At the HSE06 level, Co1 Nb1 O6 Pb2 [Fm-3m, No. 225] shows a volume of 11.9 Å³ per atom.

At the MACE-MPA-0 (machine-learned potential) level, Si1 V1 [P2<sub>1</sub>3, No. 198] shows a volume of 13.3 Å³ per atom.

According to MACE-MPA-0 (machine-learned potential), Fe1 Ni12 Pt3 [P4/mmm, No. 123] (pressure: 8 GPa) has a volume of 11.6 Å³ per atom.

At the SevenNet-0 (machine-learned potential) level, F6 Ir1 Li1 Rb1 [P312, No. 149] shows a volume of 17.1 Å³ per atom.

At the r²SCAN level, Be2 Hf1 [P6/mmm, No. 191] shows a volume of 13.0 Å³ per atom.

According to GGA-PBEsol, Li2 Na2 O2 S2 Ti1 [C2/m, No. 12] has a volume of 13.6 Å³ per atom.

According to GGA-PBEsol, Cu1 Ni1 Sn1 [P-62m, No. 189] has a volume of 14.5 Å³ per atom.

According to MACE-MPA-0 (machine-learned potential), B1 In3 P4 [Amm2, No. 38] has a volume of 22.5 Å³ per atom.

According to vdW-DF, ordered Ba<sub>0.25</sub>Sr<sub>0.75</sub>O<sub>2</sub> [Fmmm, No. 69] has a volume of 16.9 Å³ per atom.

At the r2SCAN+rVV10 level, Hf4Pt4AlInSb2 [I-4] shows a volume of 20.7 Å³ per atom.

According to GGA-PBEsol, Al4 Mg1 Pd5 [P4/mmm, No. 123] (-2% equibiaxial strain in (100)) has a volume of 14.3 Å³ per atom.

At the PET-OMat-S (machine-learned potential) level, Co4 Ni1 [Immm, No. 71] shows a volume of 10.8 Å³ per atom.